Computed values

Compound	Case	Functional	Remark	Anisotropic hyperfine parameter b for ¹⁰⁵Pd (A∥ = a + 2b) [MHz]
4H-carborundum	substitutional palladium on the silicon site (Pd(Si)), 4H polytype, charge -1, spin 3/2, on the hexagonal site of Si, about C3v symmetry, nucleus: Pd with 4 C at 2.08 to 2.09 Å, part of the defect and with the most spin	DD-PBE0 on HSE06 geometries	transition-metal guests' couplings missed their lab check; the orbital term is left out, and may be large	0.47